DFT results

| Formula | Case | Method | Remark | Result |
|---|---|---|---|---|
| a free-standing (001) film of 6 cation layers cut from brookite (Pbca) TiO2 | indexed on a 9.2 × 5.4 × 5.1 Å cell, with 5 H2O taken up on each face per 50 Å² cell | r²SCAN+rVV10 | not checked against measurements; some molecules are loosely bound and turn easily; sensitive to the arrangement of H | ⟨d<sub>bond</sub>⟩ in cation layer 1 from the higher-E<sub>vac</sub> face 1.931 Å; ⟨d<sub>bond</sub>⟩ in cation layer 2 from the higher-E<sub>vac</sub> face 1.943 Å; ⟨d<sub>bond</sub>⟩ in cation layer 3 from the higher-E<sub>vac</sub> face 1.942 Å; ⟨d<sub>bond</sub>⟩ in cation layer 4 from the higher-E<sub>vac</sub> face 1.942 Å; ⟨d<sub>bond</sub>⟩ in cation layer 5 from the higher-E<sub>vac</sub> face 1.944 Å; ⟨d<sub>bond</sub>⟩ in cation layer 6 from the higher-E<sub>vac</sub> face 1.932 Å |
| freestanding Al<sub>2</sub>O<sub>3</sub> thin film with (001) surfaces and 8 cation layers derived from the bulk θ structure (C2/m) | hkl relative to a 11.8 Å × 2.9 Å × 5.6 Å cell, unpassivated | r²SCAN+rVV10 | not checked against measurements | average bond length in cation layer 1 from the surface (averaged over both surfaces) 1.839 Å; average bond length in cation layer 2 from the surface (averaged over both surfaces) 1.839 Å; average bond length in cation layer 3 from the surface (averaged over both surfaces) 1.846 Å; average bond length in cation layer 4 from the surface (averaged over both surfaces) 1.850 Å |
| unsupported 4-cation-layer ZrO<sub>2</sub> (001) slab cleaved from the centrosymmetric orthorhombic Pbcn phase | hkl relative to a 5.0 Å × 5.6 Å × 5.2 Å cell, unpassivated | r²SCAN+rVV10 | not checked against measurements; the Pbcn crystal isn't quite a minimum; the film left that phase as it relaxed, and what it became depends on the search | average bond length in cation layer 1 from the surface (averaged over both surfaces) 2.056 Å; average bond length in cation layer 2 from the surface (averaged over both surfaces) 2.088 Å |
| unsupported 6-cation-layer HfO<sub>2</sub> (001) slab cleaved from the tetragonal P42/nmc phase | each surface loses 2 O per 25 Å² cell and gains 2 F per O lost, hkl referred to a 3.6 × 3.6 × 5.2 Å cell | r²SCAN+rVV10 | not checked against measurements; it may have no barrier to the lower form; only metastable | average bond length in cation layer 1 from the surface (averaged over both surfaces) 2.075 Å; average bond length in cation layer 2 from the surface (averaged over both surfaces) 2.152 Å; average bond length in cation layer 3 from the surface (averaged over both surfaces) 2.150 Å |